YPd2Al3 [P6/mmm], +3% biaxial strain in the (10-10) plane, other dimensions held
functional: GGA-PBEsol
D(E) averaged from about 0.2 eV below to about 0.2 eV above EF: 0.428 states/eV per atom
strain energy: 27.54 meV/atom
average in-plane stress (tensile positive): 7.938 GPa

L12 PtPd3 [Pm-3m], -3% biaxial strain in the (001) plane
functional: LDA
remark: doubtful
average Fermi velocity: 2.605 10⁵ m/s

monoclinic TaOBr2I [No. 12]
functional: r2SCAN+D3(BJ)
mean nearest-neighbour (NN) distance of tantalum for a coordination number of 2: 1.925 Å

rhombohedral Cd4Zn3S5Te2 [No. 160], +0.5% biaxial strain in the (0001) plane
functional: r²SCAN
remark: without LO-TO splitting
top zone-centre optical mode: 326 cm⁻¹